Computed values

Calculations on a neutral vacant S site (VS) (site 3 of 5) in Pb10S9Se in C2/m, #12 (simulation box of 40 atoms) with HSE06 yield a mean outward displacement of first-shell atoms from the defect site of -0.059 Å and a maximum change in position of a host atom of 0.244 Å. Calculations on Sr2AuZn3 in Fmmm, #69 with BEEF-vdW yield a density of electronic states g(E) within roughly 0.4 eV on either side of the Fermi level of 0.625 states/eV per atom. Calculations on a neutral vacant Rh site (VRh) (5-fold site) in BaRh6Ge4 in P-6m2, #187 (simulation box of 33 atoms) with r2SCAN yield a mean outward displacement of first-shell atoms from the defect site of -0.003 Å and a maximum change in position of a host atom of 0.102 Å. With PBEsol, we obtain for KMnCl3 in P4/mbm (remark: not the ground state; doubtful) a hole effective mass (harmonic mean over directions) of 0.669 m_e.